According to HISS, O vacancy in the vicinity of the a-InGaZn4O7/a-HfO2 interface (z = 4.0 Å into a-InGaZn4O7 (z = 0 at interface 2), bonding neighbors: 1 Ga, 2 Zn) (remark: one site in one model; one charge is only metastable; the glass itself may hold the carrier; includes a wider rearrangement of the stack; not converged with the cell's size; a lower structure may be missing; the same calculation in HSE06 missed its lab check) has a thermodynamic transition level ε(+2/+1) relative to the valence band maximum of amorphous InGaZn4O7 of 3.85 eV.
According to TASK, O vacancy in the vicinity of the a-InGaZn4O7/a-Al2O3 interface (2.6 Å from interface 2 in a-InGaZn4O7, coordinated by 3 In) (remark: one site in one model; a metastable level in HSE06; the glass itself may hold the carrier; the same calculation in HSE06 missed its lab check) has a thermodynamic transition level ε(+1/0) relative to the valence band maximum of amorphous InGaZn4O7 of 1.53 eV.